First-principles data

Task: estimate the DFT (PBEsol) result for Cu$_2$Nb (space group Immm).
Answer: lowest zone-center optical phonon frequency (negative if imaginary) 126.4 cm-1